According to HSE06 on r2SCAN geometries, an O atom (bonded to 1 In and 2 Ga at 1.84 to 2.15 Å) in amorphous ternary oxide containing indium and gallium in a mole ratio of 1 to 1 (defect-free, quenched sample 5) (remark: such values missed their lab check; a learned potential made the glass) has a quadrupole coupling C_Q of ¹⁷O of 5.47 MHz.
According to r²SCAN, an O atom (bonded to 1 In and 2 Ga; 3.80 Å from the defect) at an O vacancy (charge 0; the missing O was bonded to 2 In and 1 Ga; nearest metals Ga at 1.6 Å, In at 1.7 Å, In at 2.7 Å, In at 2.9 Å and Ga at 3.4 Å) in amorphous ternary oxide containing indium and gallium in a mole ratio of 1 to 2 (remark: such values missed their lab check; a learned potential made the glass) has a quadrupole coupling C_Q of ¹⁷O of 4.96 MHz and a field-gradient asymmetry η of 0.33.
According to r²SCAN, an O atom (bonded to 2 Ga and 1 Zn; 3.95 Å from the defect) at interstitial H (charge -1; as a hydroxyl; nearest metals Zn at 2.3 Å, Ga at 2.4 Å, Zn at 2.9 Å, Ga at 2.9 Å and Ga at 3.1 Å) in amorphous ternary oxide containing gallium and zinc in a mole ratio of 2 to 1 (remark: such values missed their lab check; a learned potential made the glass; metals trap two of the electrons; includes a lasting rearrangement of the glass) has a quadrupole coupling C_Q of ¹⁷O of 5.81 MHz and a field-gradient asymmetry η of 0.83.
At the HSE06 on r2SCAN geometries level, an O atom (bonded to 3 In and 1 Ga; 3.90 Å from the defect) at interstitial H (charge -1; as a hydroxyl; nearest metals In at 2.4 Å, In at 2.5 Å, In at 2.5 Å, In at 2.6 Å and Ga at 3.0 Å) in amorphous In-Ga oxide (In:Ga = 2:1) (remark: such values missed their lab check; a learned potential made the glass; metals trap two of the electrons, and in HSE06 such forms are almost never as stable as charge +1; includes a lasting rearrangement of the glass) shows a quadrupole coupling C_Q of ¹⁷O of -1.81 MHz.
According to HSE06 on r2SCAN geometries, an O atom (bonded to 2 Ga and 1 Zn; 3.59 Å from the defect) at an O vacancy (charge +2; the missing O was bonded to 1 Ga and 3 Zn; nearest metals Ga at 2.2 Å, Zn at 2.7 Å, Zn at 2.8 Å, Zn at 2.8 Å and Zn at 3.1 Å) in amorphous ternary oxide containing gallium and zinc in a mole ratio of 1 to 1 (remark: such values missed their lab check; a learned potential made the glass; includes a lasting rearrangement of the glass) has a quadrupole coupling C_Q of ¹⁷O of 5.48 MHz.
According to r²SCAN, an O atom (bonded to 2 Ga and 1 Zn; 3.57 Å from the defect) at interstitial H (charge -1; as a hydroxyl; nearest metals In at 2.4 Å, Ga at 2.5 Å, Ga at 2.7 Å, In at 2.8 Å and In at 2.8 Å) in amorphous In-Ga-Zn oxide (In:Ga:Zn = 1:4:1) (remark: such values missed their lab check; a learned potential made the glass; metals trap two of the electrons, and in HSE06 such forms are almost never as stable as charge +1; includes a lasting rearrangement of the glass) has a quadrupole coupling C_Q of ¹⁷O of 4.70 MHz and a field-gradient asymmetry η of 0.88.
At the HSE06 on r2SCAN geometries level, an O atom (bonded to 3 Ga; 3.09 Å from the defect) at an O vacancy with one H 2.4 Å away (charge -1; as H on metal; the missing O was bonded to 3 Ga; the metals nearest to the vacant site are Ga at 1.5 Å, Ga at 1.7 Å, Ga at 2.1 Å, Ga at 3.1 Å and Zn at 3.4 Å) in amorphous ternary oxide containing gallium and zinc in a mole ratio of 5 to 1 (remark: such values missed their lab check; a learned potential made the glass; metals trap two of the electrons) shows a quadrupole coupling C_Q of ¹⁷O of 3.86 MHz.
At the LAK on r2SCAN geometries level, an O atom (bonded to 2 In and 1 Ga; 3.39 Å from the defect) at interstitial H (charge -1; as H on metal; nearest metals Ga at 1.6 Å, Ga at 2.9 Å, In at 2.9 Å, In at 3.0 Å and Ga at 3.2 Å) in amorphous In-Ga oxide (In:Ga = 3:1) (remark: such values missed their lab check; a learned potential made the glass; usually not the lowest form at this charge) shows a quadrupole coupling C_Q of ¹⁷O of 3.86 MHz.